{"compound": "GaIn₃Se₄", "space_group": "P1̄", "system": "silicon at the indium position (site 3 of 3), 1 out of 12", "method": "HSE06+D3(BJ)", "remark": "doubtful: it includes the strain energy of another functional's geometry", "substitutional energy [eV]": 1.95}
{"compound": "BiInTe₂", "space_group": "R3m", "system": "mercury at the indium position, 1 out of 7", "method": "MACE-MPA-0 (machine-learned potential)", "substitutional energy [eV]": 0.39}